- Ca3MgO (Pm-3m): r²SCAN atomic volume 24.4 A^3/atom